Simulation summary

Q: What does HSE06 with spin-orbit coupling where it matters, at 300 K give for tetragonal Ag$_{2}$BeSiTe$_{4}$ [I$\bar{4}$]?
A: The m*$_{DOS}$,h (HSE06) is 0.39 m₀.